V2Pt3S4Se6 (space group P3m1, no. 156)
functional: MS0
largest atomic spin magnetic moment: 1.540 μB

AgCrTe2 (space group R-3m)
functional: HSE06
largest atomic spin magnetic moment: 3.384 μB

SrNi3O4 (space group Cmmm, no. 65), on the lattice of SrCu3O4
functional: HSE06
largest atomic spin magnetic moment: 1.633 μB

Ba3NiO4 (space group R-3c), +0.5% biaxial strain in the (0001) plane
functional: PBEsol
largest atomic spin magnetic moment: 1.247 μB
strain energy: 0.396 meV per atom
average in-plane stress (tensile positive): 0.841 GPa

cubic BaVO3, +1.5% uniaxial strain along [111]
functional: LDA
remark: doubtful
largest atomic spin magnetic moment: 0.004 μB

VNi2Se6 (space group C2/m, no. 12), on the lattice of VNi2Te6
functional: HSE12s
largest atomic spin magnetic moment: 2.039 μB

MnZnGa4O8 (space group F-43m, no. 216)
functional: HSE03
largest atomic spin magnetic moment: 4.523 μB

MnSnSe4 (space group P2/m, no. 10), spins 90° spiral
functional: HISS
largest atomic spin magnetic moment: 3.891 μB

PbMnZnF6 (space group P312, no. 149)
functional: r2SCAN
largest atomic spin magnetic moment: 4.606 μB

rock-salt NiO, -0.8% biaxial strain in the (001) plane
functional: HSEsol
remark: not the ground state
largest atomic spin magnetic moment: 1.730 μB
measured: unstrained NiO (Fm-3m): ordered moment = 1.9 μB (for Ni)

Rb2MnH4 (space group I4/mmm, no. 139), on the lattice of Rb2MgH4
functional: HSE06
largest atomic spin magnetic moment: 3.997 μB

MgVO3 (space group Cmcm, no. 63), -1% biaxial strain in the (010) plane
functional: HSE06
largest atomic spin magnetic moment: 0.716 μB
median photon energy hν for optical transitions: 9.915 eV

CdMoF6 (space group R-3, no. 148), on the lattice of MgMoF6
functional: r2SCAN
largest atomic spin magnetic moment: 1.716 μB

Ba2LaIrO6 (space group C2/m)
functional: HSE06
largest atomic spin magnetic moment: 1.293 μB

Mn4Ir3PtSn4 (space group P-43m, no. 215), spins tetrahedral
functional: BLYP
largest atomic spin magnetic moment: 3.472 μB
energy relative to the ferromagnetically initialized state: -72.84 meV per Mn atom
electronic DOS in a window of about ±0.4 eV centered on the Fermi energy: 0.693 states/eV per atom

Ni2VTaO6 (space group R3, no. 146)
functional: OFR2
largest atomic spin magnetic moment: 1.685 μB